Calculated properties

Ta-doped WS$_2$ (10^20.7 cm⁻³) grown at 1100 °C with an anion share of 0.65
functional: VASP (PBEsol)
remark: in holes, at the solubility limit
log10 of the doping limit per cubic centimeter: 20.97

Na-doped SnSe (10^19 cm⁻³) grown at 500 °C with an anion share of 1
functional: VASP (PBEsol with hybrid band edges)
remark: in holes, at the solubility limit
log10 of the doping limit per cubic centimeter: 20.05

4H-SiC:Al ([Al] = 10^20.3 cm⁻³, growth temperature 2200 °C, anion share 1)
functional: our DFT code (r2SCAN)
remark: in holes, at the solubility limit
log10 of the doping limit per cubic centimeter: 20.65